{"formula": "Na3GdCl6", "sg": "R3", "xc": "r2SCAN+rVV10", "average volume of sodium atoms by Bader partitioning [Å3]": 9.2, "average volume of gadolinium atoms by Bader partitioning [Å3]": 16.2, "average volume of chlorine atoms by Bader partitioning [Å3]": 35.0}
{"formula": "HfPt2Ga2", "sg": "Pmmn", "xc": "DFT-r2SCAN", "average volume of hafnium atoms by Bader partitioning [Å3]": 13.2, "average volume of platinum atoms by Bader partitioning [Å3]": 23.4, "average volume of gallium atoms by Bader partitioning [Å3]": 14.6}
{"formula": "Rh5Pt", "sg": "Amm2", "xc": "DFT-r2SCAN", "average volume of rhodium atoms by Bader partitioning [Å3]": 13.7, "average volume of platinum atoms by Bader partitioning [Å3]": 15.6}
{"formula": "Nd5Sb3", "sg": "P63/mcm", "xc": "r2SCAN+rVV10", "average volume of neodymium atoms by Bader partitioning [Å3]": 25.3, "average volume of antimony atoms by Bader partitioning [Å3]": 38.3}
{"formula": "LiNbO3-type LiReO3", "xc": "DFT-r2SCAN", "average volume of lithium atoms by Bader partitioning [Å3]": 3.1, "average volume of rhenium atoms by Bader partitioning [Å3]": 10.1, "average volume of oxygen atoms by Bader partitioning [Å3]": 12.3}
{"formula": "Sr2CaLaIr", "sg": "P4/mmm", "xc": "DFT-r2SCAN", "average volume of strontium atoms by Bader partitioning [Å3]": 26.4, "average volume of calcium atoms by Bader partitioning [Å3]": 62.4, "average volume of lanthanum atoms by Bader partitioning [Å3]": 39.1, "average volume of iridium atoms by Bader partitioning [Å3]": 48.1}
{"formula": "Zr3Bi2Te", "sg": "Cmcm", "xc": "DFT-r2SCAN", "average volume of zirconium atoms by Bader partitioning [Å3]": 18.2, "average volume of bismuth atoms by Bader partitioning [Å3]": 31.0, "average volume of tellurium atoms by Bader partitioning [Å3]": 32.0}
{"formula": "Ta6NbRu2", "sg": "C2/m", "xc": "DFT-r2SCAN", "average volume of tantalum atoms by Bader partitioning [Å3]": 16.4, "average volume of niobium atoms by Bader partitioning [Å3]": 15.1, "average volume of ruthenium atoms by Bader partitioning [Å3]": 19.5}
{"formula": "Ta3Sb", "sg": "P4/mmm", "xc": "DFT-r2SCAN", "average volume of tantalum atoms by Bader partitioning [Å3]": 17.5, "average volume of antimony atoms by Bader partitioning [Å3]": 22.4}
{"formula": "La5In4", "sg": "C2/m", "xc": "DFT-r2SCAN", "average volume of lanthanum atoms by Bader partitioning [Å3]": 29.0, "average volume of indium atoms by Bader partitioning [Å3]": 39.4}
{"formula": "SrTiNi2", "sg": "P4/mmm", "xc": "DFT-r2SCAN", "average volume of strontium atoms by Bader partitioning [Å3]": 18.4, "average volume of titanium atoms by Bader partitioning [Å3]": 10.6, "average volume of nickel atoms by Bader partitioning [Å3]": 20.6}
{"formula": "KIrCl2F4", "sg": "P42/mcm", "xc": "DFT-r2SCAN", "average volume of potassium atoms by Bader partitioning [Å3]": 21.2, "average volume of iridium atoms by Bader partitioning [Å3]": 11.7, "average volume of chlorine atoms by Bader partitioning [Å3]": 28.8, "average volume of fluorine atoms by Bader partitioning [Å3]": 16.5}
{"formula": "CsTlTiCl6", "sg": "P312", "xc": "r2SCAN+rVV10", "average volume of cesium atoms by Bader partitioning [Å3]": 38.9, "average volume of thallium atoms by Bader partitioning [Å3]": 32.3, "average volume of titanium atoms by Bader partitioning [Å3]": 8.3, "average volume of chlorine atoms by Bader partitioning [Å3]": 33.2}
{"formula": "YPd7Sn2", "sg": "I4/mmm", "xc": "DFT-r2SCAN", "average volume of yttrium atoms by Bader partitioning [Å3]": 13.2, "average volume of palladium atoms by Bader partitioning [Å3]": 19.4, "average volume of tin atoms by Bader partitioning [Å3]": 17.3}
{"formula": "Ca3RuO6", "sg": "P2_1/c", "xc": "DFT-r2SCAN", "average volume of calcium atoms by Bader partitioning [Å3]": 11.6, "average volume of ruthenium atoms by Bader partitioning [Å3]": 9.2, "average volume of oxygen atoms by Bader partitioning [Å3]": 13.7}
{"formula": "C14H10ClNO2", "sg": "Cc", "xc": "r2SCAN+rVV10", "average volume of carbon atoms by Bader partitioning [Å3]": 10.0, "average volume of hydrogen atoms by Bader partitioning [Å3]": 6.0, "average volume of oxygen atoms by Bader partitioning [Å3]": 16.4, "average volume of nitrogen atoms by Bader partitioning [Å3]": 13.7, "average volume of chlorine atoms by Bader partitioning [Å3]": 30.2}
{"formula": "BaMgCu", "sg": "I4/mmm", "xc": "DFT-r2SCAN", "average volume of barium atoms by Bader partitioning [Å3]": 40.4, "average volume of magnesium atoms by Bader partitioning [Å3]": 10.9, "average volume of copper atoms by Bader partitioning [Å3]": 42.7}
{"formula": "Ba2Ag12Al5", "sg": "R-3m", "xc": "DFT-r2SCAN", "average volume of barium atoms by Bader partitioning [Å3]": 25.9, "average volume of silver atoms by Bader partitioning [Å3]": 21.6, "average volume of aluminum atoms by Bader partitioning [Å3]": 13.4}
{"formula": "BaIr2SnSb", "sg": "P21/m", "xc": "DFT-r2SCAN", "average volume of barium atoms by Bader partitioning [Å3]": 24.3, "average volume of iridium atoms by Bader partitioning [Å3]": 25.0, "average volume of tin atoms by Bader partitioning [Å3]": 20.4, "average volume of antimony atoms by Bader partitioning [Å3]": 21.8}
{"formula": "Cs2MgCrS4", "sg": "Fddd", "xc": "r2SCAN+rVV10", "average volume of cesium atoms by Bader partitioning [Å3]": 39.6, "average volume of magnesium atoms by Bader partitioning [Å3]": 6.0, "average volume of chromium atoms by Bader partitioning [Å3]": 10.5, "average volume of sulfur atoms by Bader partitioning [Å3]": 37.5}
{"formula": "Y3Ni2IrIn3", "sg": "P-62m", "xc": "DFT-r2SCAN", "average volume of yttrium atoms by Bader partitioning [Å3]": 16.1, "average volume of nickel atoms by Bader partitioning [Å3]": 22.6, "average volume of iridium atoms by Bader partitioning [Å3]": 25.1, "average volume of indium atoms by Bader partitioning [Å3]": 22.5}
{"formula": "K2BiPuS4", "sg": "P2/m", "xc": "r2SCAN+rVV10", "average volume of potassium atoms by Bader partitioning [Å3]": 20.9, "average volume of bismuth atoms by Bader partitioning [Å3]": 22.3, "average volume of plutonium atoms by Bader partitioning [Å3]": 20.8, "average volume of sulfur atoms by Bader partitioning [Å3]": 32.4}
{"formula": "Y4SnSeS2", "sg": "P2/m", "xc": "DFT-r2SCAN", "average volume of yttrium atoms by Bader partitioning [Å3]": 16.1, "average volume of tin atoms by Bader partitioning [Å3]": 38.5, "average volume of selenium atoms by Bader partitioning [Å3]": 32.3, "average volume of sulfur atoms by Bader partitioning [Å3]": 28.7}
{"formula": "Cu4ZnSi", "sg": "Cmcm", "xc": "DFT-r2SCAN", "average volume of copper atoms by Bader partitioning [Å3]": 12.0, "average volume of zinc atoms by Bader partitioning [Å3]": 14.8, "average volume of silicon atoms by Bader partitioning [Å3]": 13.8}
{"formula": "Zr2N", "sg": "P4_2/mnm", "xc": "DFT-r2SCAN", "average volume of zirconium atoms by Bader partitioning [Å3]": 17.9, "average volume of nitrogen atoms by Bader partitioning [Å3]": 12.5}
{"formula": "Ru5Ga4Ge", "sg": "P4/mmm", "xc": "DFT-r2SCAN", "average volume of ruthenium atoms by Bader partitioning [Å3]": 16.0, "average volume of gallium atoms by Bader partitioning [Å3]": 10.8, "average volume of germanium atoms by Bader partitioning [Å3]": 11.7}
{"formula": "Ta3CuAl2C", "sg": "Fd-3m", "xc": "DFT-r2SCAN", "average volume of tantalum atoms by Bader partitioning [Å3]": 15.3, "average volume of copper atoms by Bader partitioning [Å3]": 19.9, "average volume of aluminum atoms by Bader partitioning [Å3]": 11.0, "average volume of carbon atoms by Bader partitioning [Å3]": 11.0}
{"formula": "Sr2Zn3Ga2", "sg": "C2/m", "xc": "DFT-r2SCAN", "average volume of strontium atoms by Bader partitioning [Å3]": 21.5, "average volume of zinc atoms by Bader partitioning [Å3]": 22.7, "average volume of gallium atoms by Bader partitioning [Å3]": 28.9}
{"formula": "C7H10Cl2F6N3O4P3", "sg": "P2_1", "xc": "r2SCAN+rVV10", "average volume of carbon atoms by Bader partitioning [Å3]": 6.6, "average volume of hydrogen atoms by Bader partitioning [Å3]": 6.1, "average volume of phosphorus atoms by Bader partitioning [Å3]": 3.6, "average volume of oxygen atoms by Bader partitioning [Å3]": 14.5, "average volume of nitrogen atoms by Bader partitioning [Å3]": 18.1, "average volume of chlorine atoms by Bader partitioning [Å3]": 30.9}
{"formula": "Pt6AlGe", "sg": "P4/mmm", "xc": "DFT-r2SCAN", "average volume of platinum atoms by Bader partitioning [Å3]": 17.1, "average volume of aluminum atoms by Bader partitioning [Å3]": 5.1, "average volume of germanium atoms by Bader partitioning [Å3]": 12.0}
{"formula": "LiYbBi", "sg": "Pnma", "xc": "r2SCAN+rVV10", "average volume of lithium atoms by Bader partitioning [Å3]": 3.8, "average volume of ytterbium atoms by Bader partitioning [Å3]": 19.7, "average volume of bismuth atoms by Bader partitioning [Å3]": 50.6}
{"formula": "Rb3Pa2Se5Cl2", "sg": "I4/mmm", "xc": "r2SCAN+rVV10", "average volume of rubidium atoms by Bader partitioning [Å3]": 30.2, "average volume of protactinium atoms by Bader partitioning [Å3]": 20.1, "average volume of selenium atoms by Bader partitioning [Å3]": 38.3, "average volume of chlorine atoms by Bader partitioning [Å3]": 38.4}